DFT results

At the DFT-LDA level, a neutral native S interstitial (S_i) in tetragonal Cd6SSe2Te3 (P-4m2) (24-site supercell, all Δμ = 0 relative to the elemental phases) (remark: doubtful: it includes the strain energy of another functional's geometry) shows a formation enthalpy of 0.6 eV.

According to SCAN+rVV10, the (1 0 0) surface of tetragonal In2AlAs2Sb (I-4m2) (d_slab = 10.8 Å) has an EA of 4.1 eV.

At the HISS level, a (001)-oriented slab of intermetallic Au3Ag6In2 (about 10 Å thick, orientation given in the ordered crystal's axes, with cobalt in place of the outermost silver) shows a total magnetic moment per atom of 0.3 μB per atom.

According to HSE06 hybrid DFT, Zr substituting for Sc (Zr_Sc) in cubic intermetallic ScTaCr4 (F-43m) (1 of 4 replaced) has a density of states within about 0.4 eV of the Fermi energy of 0.389 states/eV per atom.

According to r2SCAN meta-GGA, tetragonal intermetallic Hf2Zn2Ga (P4/mbm) has a lattice parameter along the a axis of 6.440 angstrom and a lattice parameter c of 4.153 angstrom.

According to PET-OMAD-S+D3(BJ) (machine-learned potential), monoclinic InSb3S6 (P21/m) (remark: without LO-TO splitting) has a top zone-centre optical mode of 322 1/cm.

At the HISS level, the (11-20) surface of hexagonal titanium selenide TiSe (P-6m2) (d_slab = 6.7 Å) shows a calculated direct gap E_g,dir of 0.597 eV.

According to SevenNet-0 (machine-learned potential), monoclinic scandium zirconium oxide Sc2Zr2O7 (C2/m) has a mean atomic volume of 15 Å3/atom.

At the r²SCAN+D3(BJ)-ATM+SOC level, the (100) surface of Ta2Au (Fmmm) (9.1 Å film) shows a density of states within about 0.2 eV of the Fermi energy of 0.922 states/eV per atom.

According to r2SCAN meta-GGA, a neutral vacancy on the Sn sublattice (V_Sn) in triclinic Sn2Si5CGe6 (P1) (42-site supercell) (remark: doubtful: the result may have an error that comes from the set-up or the analysis) has an average outward displacement of the defect's nearest neighbors of 0.297 angstrom.

According to BEEF-vdW, a neutral vacancy on the O sublattice (V_O) (site 2 of 2) in rhombohedral titanium bismuth aluminum oxide TiBiAl2O6 (R3) (40-site supercell) has a density of states within about 0.4 eV of the Fermi energy of 0.204 states/eV per atom, a spin polarisation near the Fermi level of 92.87 %, a total spin moment per cell of 4 μB and a maximum atom-resolved spin moment of 0.876 μB.

At the HSE06 hybrid DFT level, As substituting for P (site 3 of 4) in InGa7P8 (Amm2) (1 in 16) (remark: doubtful: it includes the strain energy of another functional's geometry) shows an energy of substitution of 0.1 eV.

According to r²SCAN+SOC, Hf substituting for Zr (Hf_Zr) (18-fold site) in hexagonal zirconium ruthenium silicide Zr2Ru12Si7 (P-6) (1 of 4 replaced) has a density of states within about 0.4 eV of the Fermi energy of 0.763 states/eV per atom.

At the PBEsol+DMFT level, BaMnNiP2 (I-4m2) shows a calculated energy band gap of 0.0 eV.

At the DFT (PBEsol) level, rhombohedral Cd5Zn2S4Se3 (R3m) shows a calculated maximum gap around the Fermi energy of 0.515 eV and a calculated occupied-unoccupied gap of 0.515 eV.

According to DFT-LDA, Al substituting for Ge (Al_Ge) (next to 2 Si and 2 Sn) in monoclinic Sn3Ge2Si7 (Pm) (1 of 4 replaced) has a calculated occupied-unoccupied gap of 0.000 eV.